Calculated properties

We ran r²SCAN on V3WMo3 (P21/m) and found that its average Bader charge of V is 0.63 e, its average Bader charge of W is -0.89 e and its average Bader charge of Mo is -0.33 e.
When MnCrVO$_4$ (Imma) is calculated with r²SCAN+U, the average Bader charge of Mn is 1.51 e, the average Bader charge of Cr is 1.85 e, the average Bader charge of V is 1.94 e and the average Bader charge of O is -1.32 e.
We ran r²SCAN on Li$_2$MgW$_2$O$_8$ (P$\bar{1}$) and found that its average Bader charge of Li is 0.91 e, its average Bader charge of Mg is 1.78 e, its average Bader charge of W is 3.10 e and its average Bader charge of O is -1.22 e.
When Rb4CuCo2O7 (P-1) is calculated with r²SCAN+U, the average Bader charge of Rb is 0.86 e, the average Bader charge of Cu is 1.04 e, the average Bader charge of Co is 1.67 e and the average Bader charge of O is -1.12 e.
We ran r²SCAN on Y$_2$PdGe$_3$ (Fmmm) and found that its average Bader charge of Y is 1.72 e, its average Bader charge of Pd is -1.13 e and its average Bader charge of Ge is -0.77 e.
We ran r²SCAN on K$_2$Mn$_3$S$_4$ (P2/c) and found that its average Bader charge of K is 0.84 e, its average Bader charge of Mn is 1.12 e and its average Bader charge of S is -1.26 e.
When RbHg(OCN)$_3$ (Pnma) is calculated with r²SCAN, the average Bader charge of Rb is 0.91 e, the average Bader charge of Hg is 1.08 e, the average Bader charge of C is 2.03 e, the average Bader charge of O is -1.26 e and the average Bader charge of N is -1.43 e.
We ran r²SCAN on NaO12P4Y (P21/c) and found that its average Bader charge of Na is 0.91 e, its average Bader charge of Y is 2.42 e, its average Bader charge of P is 3.88 e and its average Bader charge of O is -1.57 e.
We ran r²SCAN+rVV10 on CsTlHgBr$_4$ (P2$_1$/m) and found that its average Bader charge of Cs is 0.86 e, its average Bader charge of Tl is 0.70 e, its average Bader charge of Hg is 0.65 e and its average Bader charge of Br is -0.55 e.
We ran r²SCAN+rVV10 on AgAuTe2Se2 (P2/c) and found that its average Bader charge of Ag is 0.23 e, its average Bader charge of Au is -0.08 e, its average Bader charge of Te is 0.23 e and its average Bader charge of Se is -0.30 e.
When Au$_2$O$_3$ (Fdd2) is calculated with r²SCAN, the average Bader charge of Au is 1.24 e and the average Bader charge of O is -0.82 e.
We ran r²SCAN on Y$_2$PtAs$_2$ (P6$_3$mc) and found that its average Bader charge of Y is 1.83 e, its average Bader charge of Pt is -1.17 e and its average Bader charge of As is -1.25 e.
When K$_5$Bi$_2$F$_{12}$ (C2/m) is calculated with r²SCAN, the average Bader charge of K is 0.90 e, the average Bader charge of Bi is 2.38 e and the average Bader charge of F is -0.77 e.
When Sr8CuIn2 (C2/m) is calculated with r²SCAN, the average Bader charge of Sr is 1.05 e, the average Bader charge of Cu is -2.74 e and the average Bader charge of In is -2.84 e.
We ran r²SCAN on LaYNiRh (Amm2) and found that its average Bader charge of La is 1.21 e, its average Bader charge of Y is 1.56 e, its average Bader charge of Ni is -1.14 e and its average Bader charge of Rh is -1.63 e.
We ran r²SCAN on Ni$_2$PdPt$_6$ (C2/m) and found that its average Bader charge of Ni is 0.54 e, its average Bader charge of Pd is 0.01 e and its average Bader charge of Pt is -0.18 e.
We ran r²SCAN on Sr$_4$Al$_6$O$_{12}$S (I$\bar{4}$3m) and found that its average Bader charge of Sr is 1.63 e, its average Bader charge of Al is 2.57 e, its average Bader charge of O is -1.70 e and its average Bader charge of S is -1.55 e.
We ran r²SCAN on Zr$_3$Sn (Cmcm) and found that its average Bader charge of Zr is 0.54 e and its average Bader charge of Sn is -1.63 e.
When CeAgSb$_2$ (P4/nmm) is calculated with r²SCAN+rVV10, the average Bader charge of Ce is 1.49 e, the average Bader charge of Ag is -0.16 e and the average Bader charge of Sb is -0.66 e.
We ran r²SCAN on LaScNi$_2$Ga$_2$ (P$\bar{3}$m1) and found that its average Bader charge of La is 1.47 e, its average Bader charge of Sc is 1.52 e, its average Bader charge of Ni is -0.92 e and its average Bader charge of Ga is -0.57 e.
We ran r²SCAN on monazite-type CaSeO$_4$ and found that its average Bader charge of Ca is 1.69 e, its average Bader charge of Se is 2.98 e and its average Bader charge of O is -1.17 e.
When ScCoCu (Imma) is calculated with r²SCAN, the average Bader charge of Sc is 1.49 e, the average Bader charge of Co is -0.76 e and the average Bader charge of Cu is -0.73 e.
When Li$_4$Eu$_3$Bi$_4$ (Immm) is calculated with r²SCAN+rVV10, the average Bader charge of Li is 0.85 e, the average Bader charge of Eu is 1.28 e and the average Bader charge of Bi is -1.81 e.
We ran r²SCAN on Sc$_8$Cu$_2$Zn (C2/m) and found that its average Bader charge of Sc is 0.74 e, its average Bader charge of Cu is -1.66 e and its average Bader charge of Zn is -2.22 e.